| formula | system | functional | remark | energy relative to the bulk β (C2/m) phase and free H2O at 0 K [meV per cation] | energy of the crystal that it was cut from relative to the bulk β (C2/m) phase [meV per cation] |
|---|---|---|---|---|---|
| unsupported 10-cation-layer slab model of the (10$\bar{1}$0) surface of α-Ga$_2$O$_3$ (corundum, R$\bar{3}$c) | Miller indices referred to a 5.0 × 5.0 × 13.4 Å cell, 3 H$_2$O adsorbed per 67 Å² surface cell on each side | r²SCAN on r²SCAN+rVV10 geometries | not checked against measurements | 137.3 | 28.6 |